{"formula": "LaZrPtH", "sg": "P4/nmm", "xc": "r²SCAN", "mass per unit volume [g/cm3]": 8.82, "E_coh per atom [eV per atom]": 5.21, "DOS at EF [per eV per atom]": 0.796}
{"formula": "KNa₂BaH₅", "sg": "C2", "xc": "r²SCAN", "mass per unit volume [g/cm3]": 2.29, "energy above the lowest-energy combination of other phases [meV/atom]": 35, "E_coh per atom [eV per atom]": 2.23}